Crystal  Case  Theory  Remark  ET,vert(+2→+1) − EV(Al0.25Ga0.75N) [eV]  Franck-Condon shift in the final state of the +2 → +1 charge transition [eV]  ET,vert(+1→+2) − EV(Al0.25Ga0.75N) [eV]  Franck-Condon shift in the final state of the +1 → +2 charge transition [eV]  1D configuration coordinate offset ΔQ, charge states +2/+1 [amu^½ Å]
N vacancy near the interface of a SiO2 layer on the polar faces of Al0.25Ga0.75N  in Al0.25Ga0.75N, 5.8 Å from interface 2 (Al0.25Ga0.75N (000-1), N face, against SiO2), 2 Al + 2 Ga neighbours  HSE06  one site in one model; a metastable level; includes a wider rearrangement of the stack; this method missed its lab check  1.81  1.09  -0.21  0.93  3.9